{"formula": "Ca4MnTe5", "sg": "No. 82", "xc": "r2SCAN+rVV10, with HSE06's ε∞", "maximum thickness-mode coupling k_t² for longitudinal bulk acoustic waves [%]": 2.9, "largest g33 over all crystal orientations [mV m/N]": 297.2, "(e31,f²/ε)_max [GPa]": 1.6, "maximum thickness-shear mode (TSM) coupling k² [%]": 12.7}
{"formula": "β-NaFeO2-type magnesium tin nitride", "xc": "r2SCAN", "maximum thickness-mode coupling k_t² for longitudinal bulk acoustic waves [%]": 7.8, "maximum longitudinal piezoelectric coefficient d33 [pC/N]": 8.8, "highest longitudinal piezoelectric stress constant [C/m2]": 1.31, "maximum e31,f [C/m2]": 1.06, "largest g33 over all crystal orientations [mV m/N]": 81.1, "(e31,f²/ε)_max [GPa]": 11.3}
{"formula": "InGa3O6", "sg": "Cm", "xc": "r2SCAN", "maximum thickness-mode coupling k_t² for longitudinal bulk acoustic waves [%]": 17.7, "maximum longitudinal piezoelectric coefficient d33 [pC/N]": 20.7, "highest longitudinal piezoelectric stress constant [C/m2]": 1.96, "maximum e31,f [C/m2]": 2.28, "largest g33 over all crystal orientations [mV m/N]": 130.9, "(e31,f²/ε)_max [GPa]": 28.6}
{"formula": "aluminum nitride (AlN)", "xc": "r2SCAN", "maximum thickness-mode coupling k_t² for longitudinal bulk acoustic waves [%]": 6.8, "maximum longitudinal piezoelectric coefficient d33 [pC/N]": 5.0, "highest longitudinal piezoelectric stress constant [C/m2]": 1.50, "maximum e31,f [C/m2]": 1.00, "largest g33 over all crystal orientations [mV m/N]": 55.5, "(e31,f²/ε)_max [GPa]": 11.6}
{"formula": "Na6Ni3MnSb2O12", "sg": "No. 3", "xc": "r2SCAN+U, with HSE06's ε∞", "maximum thickness-mode coupling k_t² for longitudinal bulk acoustic waves [%]": 0.0, "largest g33 over all crystal orientations [mV m/N]": 6.5, "(e31,f²/ε)_max [GPa]": 0.1, "maximum thickness-shear mode (TSM) coupling k² [%]": 0.1}
{"formula": "gallium metaphosphate (GaP3O9)", "sg": "No. 9", "xc": "r2SCAN", "maximum thickness-mode coupling k_t² for longitudinal bulk acoustic waves [%]": 0.7, "maximum longitudinal piezoelectric coefficient d33 [pC/N]": 1.9, "highest longitudinal piezoelectric stress constant [C/m2]": 0.19, "maximum e31,f [C/m2]": 0.13, "largest g33 over all crystal orientations [mV m/N]": 36.7, "(e31,f²/ε)_max [GPa]": 0.3}
{"formula": "wurtzite-derived magnesium germanium nitride", "xc": "r2SCAN", "maximum thickness-mode coupling k_t² for longitudinal bulk acoustic waves [%]": 6.1, "maximum longitudinal piezoelectric coefficient d33 [pC/N]": 6.1, "highest longitudinal piezoelectric stress constant [C/m2]": 1.25, "maximum e31,f [C/m2]": 1.09, "largest g33 over all crystal orientations [mV m/N]": 64.5, "(e31,f²/ε)_max [GPa]": 13.4}
{"formula": "MgZn2O3", "sg": "No. 44", "xc": "r2SCAN", "maximum thickness-mode coupling k_t² for longitudinal bulk acoustic waves [%]": 5.3, "maximum longitudinal piezoelectric coefficient d33 [pC/N]": 6.5, "highest longitudinal piezoelectric stress constant [C/m2]": 0.94, "maximum e31,f [C/m2]": 0.83, "largest g33 over all crystal orientations [mV m/N]": 85.7, "(e31,f²/ε)_max [GPa]": 9.8}